[r2SCAN meta-GGA] Sr4Hf3O10 in I4/mmm, no. 139, (110) facet: surface energy = 1.21 J/m²
[r2SCAN meta-GGA] LaCoGe3 in I4mm, (101) surface, no spin: surface energy = 1.21 J/m²
[r2SCAN meta-GGA] LaThPd2As2O2 in P4mm, no. 99: net moment = 0.00 μB per atom
[r2SCAN+rVV10] Ba2Pa2O7 in Fd-3m, no. 227, (111) facet (remark: may be polar): surface energy = 1.20 J/m²